{"formula": "a-InGaZnO₄ at a low density of 5.53 g/cm³", "case": "O atom (bonded to 1 In and 2 Ga; 3.79 Å from the defect) at an O vacancy holding two H (charge +2; as one H on metal and a hydroxyl; the missing O was bonded to 2 In, 1 Ga and 1 Zn; nearest metals Ga at 1.7 Å, Zn at 2.0 Å, In at 2.6 Å, In at 2.9 Å and Ga at 3.1 Å)", "xc": "HSE06 on r2SCAN geometries", "remark": "such values missed their lab check; a learned potential made the glass", "¹⁷O quadrupolar coupling constant C_Q [MHz]": 5.69}